Calculated properties

Task: estimate the PBEsol result for YAgSn₂S₄ (space group P2/m) (+2% uniaxial strain parallel to [001]).
Answer: volume per atom 22 A^3/atom

Task: estimate the PBEsol result for Pb₂MgSSe₂ (space group Imm2).
Answer: wavenumber of the lowest-lying optical phonon at the Brillouin zone centre (negative if imaginary) 40.85 cm⁻¹

Task: estimate the PET-OMAD-S (machine-learned potential) result for Pt₃Ru₃GeSi₂ (space group P-62m).
Answer: bulk modulus 241 GPa

Q: What does HSE06 give for Sc₂GaP (space group Cmcm)?
A: The theoretical band gap Eg is 0.0 eV.

Task: estimate the r2SCANh result for K₃Ta₂NbO₉ (space group Cmmm).
Answer: theoretical smallest valence-to-conduction band gap at the same k-point 3.381 eV

Task: estimate the PBEsol result for HgCd₄SeTe₄ (space group R3m) (-0.75% (0001) biaxial strain).
Answer: wavenumber of the lowest-lying optical phonon at the Brillouin zone centre (negative if imaginary) 17.95 cm⁻¹

Task: estimate the r2SCAN+rVV10 result for Ge₃ScGaTe₆ (space group R3m).
Answer: volume per atom 28 A^3/atom

Task: estimate the HSE06 result for TaPt (space group P4/mmm).
Answer: mean density of states in a window of roughly ±0.2 eV centred on EF 0.396 states/eV per atom, mean magnitude of the group velocity on the Fermi surface 7.869 10⁵ m/s, arithmetic mean of the Voigt and Reuss shear moduli 134.4 GPa, Hill-averaged Young's modulus 345.8 GPa, elastic constant C11 525.1 GPa and elastic constant C12 100.9 GPa

Q: What does HSE06+D3(BJ) give for Cd₅HgS₄Se₂ (space group C2)?
A: The ΔHf is -0.6 eV/atom.

Q: What does r2SCAN give for SrLaAuSTe₂ (space group Cmcm) (+0.8% (001) biaxial strain)?
A: The volume per atom is 30 A^3/atom.

Q: What does HISS give for Z-phase NbCrN?
A: The theoretical band gap Eg is 0.0 eV.

Q: What does r2SCAN give for TaHfRu₆ (space group P4/mmm)?
A: The ΔHf is -0.2 eV/atom.

Task: estimate the r2SCAN result for CaSrSeTe (space group R3m).
Answer: ΔHf -2.1 eV/atom

Q: What does r2SCAN give for AlTaO₄ (space group C2/c) (remark: doubtful)?
A: The wavenumber of the lowest-lying optical phonon at the Brillouin zone centre (negative if imaginary) is 167.7 cm⁻¹, the mean clamped-ion dielectric constant is 4.657 and the isotropically averaged refractive index n(λ → ∞) is 2.158.

Task: estimate the HSE06 result for WPtCu (space group I4mm).
Answer: ΔHf 0.0 eV/atom

Q: What does r2SCAN give for antiperovskite Sr₃PbO (-2% (110) biaxial strain) (remark: without LO-TO splitting)?
A: The highest Γ-point phonon frequency is 277 cm⁻¹.

Task: estimate the PBEsol result for La₂Zn₂AsSbO₂ (space group P4mm) (+1.6% (001) biaxial strain) (remark: without LO-TO splitting).
Answer: highest Γ-point phonon frequency 386 cm⁻¹

Task: estimate the PBEsol result for LuNbS4 (space group P2/c).
Answer: transverse acoustic velocity vT in polycrystalline form 2.237 km s⁻¹ and Debye temperature ΘD from the average sound velocity 274.2 K

Task: estimate the PBEsol result for Mg₂Y₂LuIn (space group P-3m1).
Answer: mean density of states in a window of roughly ±0.2 eV centred on EF 0.834 states/eV per atom

Q: What does HSE06 give for MnRu2Bi (space group Fm-3m)?
A: The ΔHf is 0.0 eV/atom.

Q: What does LDA give for Sc₃C₂ (space group P-3m1)?
A: The mean density of states in a window of roughly ±0.2 eV centred on EF is 0.527 states/eV per atom.

Task: estimate the r2SCAN+rVV10+SOC result for Ag₂Al₂SSe₃ (space group C2).
Answer: ΔHf -0.8 eV/atom

Task: estimate the HSE06 result for YGaF₆ (space group Fm-3m).
Answer: ΔHf -3.6 eV/atom

Q: What does M08-SO give for ZrSi3C4 (space group P-4m2) (on the lattice of TiSi3C4)?
A: The theoretical band gap Eg is 3.8 eV.